First-principles data

## GdV0.5Cr0.5O3 [Pnma], random alloy
r2SCAN+U results
mean abs. μ$_{spin}$ in Gd spheres: 6.84 μB
mean abs. μ$_{spin}$ in Cr spheres: 2.42 μB
mean abs. μ$_{spin}$ in V spheres: 1.50 μB

## Ag2RuF8 [C2/m], (001) surface, ending in AgF2 over 2 F
r2SCAN meta-GGA results
local magnetic moment of the topmost Ru atoms: 1.57 μB